Simulation summary

[r²SCAN+rVV10] uncovered (111) face of rhodium, surface Rh atom (bonded to 9 Rh, and to Zn of the adsorbate; level with the adsorbate-free surface's top heavy atom; one of 3 alike) beside reacted ZnMe2 (split into CH3Zn (on Rh) and CH3 (on Rh)), coverage 1.01 per nm² (remark: other products may be lower): d_min(Rh–Rh) = 2.65 angstrom, maximum bond distance r_max(Rh–Rh) = 2.72 angstrom, substrate–adsorbate bond distance d(Rh–Zn) = 2.59 angstrom